CrSnO(BO3) (Pnma) by r2SCAN+U => per-atom electron population of the occupied B(2p) states 1.1, B 2p-band center vs. VBM (occupied states) -6.16 eV, per-atom electron population of the occupied O(2p) states 5.0, O 2p-band center vs. VBM (occupied states) -4.58 eV
Cs(NH3)OH (P21/c) by r2SCAN+rVV10 => per-atom electron population of the occupied H(1s) states 0.4, H 1s-band center vs. VBM (occupied states) -5.74 eV
RbK4CuAs2 (P6_3/mmc) by r2SCAN+rVV10 => per-atom electron population of the occupied As(4s) states 1.8, As 4s-band center vs. VBM (occupied states) -9.29 eV, per-atom electron population of the occupied As(4p) states 4.7, As 4p-band center vs. VBM (occupied states) -1.04 eV
Ni2VTeSe2 (P2_1/m) by r2SCAN+rVV10 => per-atom electron population of the occupied Ni(3d) states 8.8, normalized first moment of the occupied Ni 3d projected density of states about EF -2.03 eV, per-atom electron population of the occupied V(3d) states 3.9, normalized first moment of the occupied V 3d projected density of states about EF -2.12 eV, per-atom electron population of the occupied Te(5s) states 1.8, normalized first moment of the occupied Te 5s projected density of states about EF -11.66 eV
CaIr6Si4 (P-6m2) by r²SCAN => per-atom electron population of the occupied Ir(5d) states 8.1, normalized first moment of the occupied Ir 5d projected density of states about EF -3.41 eV, per-atom electron population of the occupied Si(3p) states 2.8, normalized first moment of the occupied Si 3p projected density of states about EF -4.86 eV
Rb2CeInBr6 (P2_1/c) by r2SCAN+U => per-atom electron population of the occupied Rb(4p) states 6.0, Rb 4p-band center vs. VBM (occupied states) -10.43 eV, per-atom electron population of the occupied Ce(5d) states 1.6, per-atom electron population of the occupied Ce(4f) states 1.2, Ce 4f-band center vs. VBM (occupied states) -0.13 eV, per-atom electron population of the occupied In(5s) states 1.9
dimercury(I) monofluorophosphate (Ibam) by r²SCAN => per-atom electron population of the occupied F(2p) states 5.5, F 2p-band center vs. VBM (occupied states) -5.86 eV
Y6Ni2Cu (Immm) by r²SCAN => per-atom electron population of the occupied Y(4d) states 2.1, normalized first moment of the occupied Y 4d projected density of states about EF -1.46 eV, per-atom electron population of the occupied Ni(3d) states 8.9, normalized first moment of the occupied Ni 3d projected density of states about EF -2.08 eV, per-atom electron population of the occupied Cu(3d) states 9.7, normalized first moment of the occupied Cu 3d projected density of states about EF -2.92 eV
Ce2AuSi3 (P-6m2) by r²SCAN => per-atom electron population of the occupied Si(3p) states 2.9, normalized first moment of the occupied Si 3p projected density of states about EF -3.06 eV
C7H10CuN2O6 (P-1) by r2SCAN+rVV10 => per-atom electron population of the occupied N(2p) states 4.1, N 2p-band center vs. VBM (occupied states) -5.86 eV, per-atom electron population of the occupied H(1s) states 0.5, H 1s-band center vs. VBM (occupied states) -6.47 eV, per-atom electron population of the occupied Cu(3d) states 9.3, Cu 3d-band center vs. VBM (occupied states) -2.01 eV
Y2Fe3Rh2B4 (Fmmm) by r²SCAN => per-atom electron population of the occupied B(2p) states 2.6, normalized first moment of the occupied B 2p projected density of states about EF -3.52 eV
BiSn2Te4 (Fdd2) by r2SCAN+rVV10 => per-atom electron population of the occupied Te(5s) states 1.8, normalized first moment of the occupied Te 5s projected density of states about EF -10.98 eV, per-atom electron population of the occupied Te(5p) states 4.3, normalized first moment of the occupied Te 5p projected density of states about EF -2.39 eV
LaRu2SnP (P4/nmm) by r²SCAN => per-atom electron population of the occupied Sn(5s) states 1.3, normalized first moment of the occupied Sn 5s projected density of states about EF -8.13 eV, per-atom electron population of the occupied Sn(5p) states 2.6, normalized first moment of the occupied Sn 5p projected density of states about EF -3.73 eV, per-atom electron population of the occupied P(3p) states 3.4, normalized first moment of the occupied P 3p projected density of states about EF -4.82 eV
Mg14CoAlO16 (Pmmm) by r2SCAN+U => per-atom electron population of the occupied Co(3d) states 7.9, Co 3d-band center vs. VBM (occupied states) -1.04 eV, per-atom electron population of the occupied Al(3p) states 0.7, Al 3p-band center vs. VBM (occupied states) -7.46 eV, per-atom electron population of the occupied O(2p) states 5.5, O 2p-band center vs. VBM (occupied states) -5.58 eV
Rb3U3ZrS8 (R-3m) by r2SCAN+rVV10 => per-atom electron population of the occupied S(3p) states 4.7, normalized first moment of the occupied S 3p projected density of states about EF -3.96 eV
Rb2NaNbS4 (P-1) by r2SCAN+rVV10 => per-atom electron population of the occupied Rb(4p) states 6.0, Rb 4p-band center vs. VBM (occupied states) -10.04 eV, per-atom electron population of the occupied Nb(4d) states 3.9, per-atom electron population of the occupied S(3p) states 4.8, S 3p-band center vs. VBM (occupied states) -1.57 eV
CaCo (R-3m) by r2SCAN+rVV10 => per-atom electron population of the occupied Co(3d) states 8.0, normalized first moment of the occupied Co 3d projected density of states about EF -2.13 eV
BaPd5Bi3 (Cmcm) by r²SCAN => per-atom electron population of the occupied Ba(5p) states 6.0, normalized first moment of the occupied Ba 5p projected density of states about EF -14.29 eV, per-atom electron population of the occupied Pd(4d) states 9.4, normalized first moment of the occupied Pd 4d projected density of states about EF -2.88 eV, per-atom electron population of the occupied Bi(6s) states 1.7, normalized first moment of the occupied Bi 6s projected density of states about EF -11.48 eV
Cs6SI2Cl2 (C2/m) by r2SCAN+rVV10 => per-atom electron population of the occupied Cs(5p) states 6.0, Cs 5p-band center vs. VBM (occupied states) -8.46 eV, per-atom electron population of the occupied S(3p) states 5.5, S 3p-band center vs. VBM (occupied states) -0.02 eV, per-atom electron population of the occupied I(5p) states 5.8, I 5p-band center vs. VBM (occupied states) -2.05 eV
Ce3AlVS7 (P6_3) by r²SCAN => per-atom electron population of the occupied Ce(5d) states 1.7, per-atom electron population of the occupied Ce(4f) states 1.2, Ce 4f-band center vs. VBM (occupied states) -0.27 eV, per-atom electron population of the occupied Al(3p) states 1.6, per-atom electron population of the occupied V(3d) states 3.8, V 3d-band center vs. VBM (occupied states) -1.49 eV
Ti8Ga2C3N3 (P-3m1) by r²SCAN => per-atom electron population of the occupied C(2p) states 3.3, normalized first moment of the occupied C 2p projected density of states about EF -3.35 eV, per-atom electron population of the occupied N(2p) states 4.2, normalized first moment of the occupied N 2p projected density of states about EF -5.52 eV
Mn4Ge2CN (P-3m1) by r²SCAN => per-atom electron population of the occupied Mn(3d) states 5.5, normalized first moment of the occupied Mn 3d projected density of states about EF -3.16 eV, per-atom electron population of the occupied Ge(4s) states 1.6, normalized first moment of the occupied Ge 4s projected density of states about EF -8.98 eV, per-atom electron population of the occupied Ge(4p) states 2.9, normalized first moment of the occupied Ge 4p projected density of states about EF -3.95 eV
LaAu4In2 (I4/mmm) by r²SCAN => per-atom electron population of the occupied In(5s) states 1.1, normalized first moment of the occupied In 5s projected density of states about EF -6.58 eV, per-atom electron population of the occupied In(5p) states 2.4, normalized first moment of the occupied In 5p projected density of states about EF -4.05 eV
Bi2S6O21 (P-1) by r2SCAN+rVV10 => per-atom electron population of the occupied Bi(6s) states 1.9, Bi 6s-band center vs. VBM (occupied states) -7.78 eV, per-atom electron population of the occupied Bi(6p) states 1.1, Bi 6p-band center vs. VBM (occupied states) -5.94 eV, per-atom electron population of the occupied S(3p) states 1.3, S 3p-band center vs. VBM (occupied states) -6.42 eV
ScPd8Cu2 (C2/m) by r²SCAN => per-atom electron population of the occupied Sc(3d) states 1.6, normalized first moment of the occupied Sc 3d projected density of states about EF -2.73 eV, per-atom electron population of the occupied Pd(4d) states 9.4, normalized first moment of the occupied Pd 4d projected density of states about EF -2.59 eV, per-atom electron population of the occupied Cu(3d) states 9.8, normalized first moment of the occupied Cu 3d projected density of states about EF -2.05 eV
Pd3PtIn4 (R3) by r²SCAN => per-atom electron population of the occupied In(5p) states 2.0, normalized first moment of the occupied In 5p projected density of states about EF -3.71 eV
Pb2As2S5 (P2_1) by r²SCAN => per-atom electron population of the occupied S(3p) states 4.5, S 3p-band center vs. VBM (occupied states) -2.33 eV
Sc8PtCu2 (C2/m) by r²SCAN => per-atom electron population of the occupied Sc(3d) states 1.9, normalized first moment of the occupied Sc 3d projected density of states about EF -1.45 eV, per-atom electron population of the occupied Pt(5d) states 8.9, normalized first moment of the occupied Pt 5d projected density of states about EF -4.12 eV, per-atom electron population of the occupied Cu(3d) states 9.6, normalized first moment of the occupied Cu 3d projected density of states about EF -3.57 eV
Ag12Ga6Al (R-3) by r²SCAN => per-atom electron population of the occupied Al(3p) states 2.6, normalized first moment of the occupied Al 3p projected density of states about EF -3.43 eV
InV3O9 (C2/c) by r²SCAN => per-atom electron population of the occupied O(2p) states 4.8, O 2p-band center vs. VBM (occupied states) -1.91 eV
MgTa4Se8 (P6_3/mmc) by r²SCAN => per-atom electron population of the occupied Ta(5d) states 4.0, normalized first moment of the occupied Ta 5d projected density of states about EF -2.82 eV, per-atom electron population of the occupied Se(4p) states 4.5, normalized first moment of the occupied Se 4p projected density of states about EF -3.52 eV
HfRhIn (P-62m) by r²SCAN => per-atom electron population of the occupied Hf(5d) states 2.9, normalized first moment of the occupied Hf 5d projected density of states about EF -2.39 eV, per-atom electron population of the occupied Rh(4d) states 8.3, normalized first moment of the occupied Rh 4d projected density of states about EF -2.72 eV, per-atom electron population of the occupied In(5s) states 1.0, normalized first moment of the occupied In 5s projected density of states about EF -6.43 eV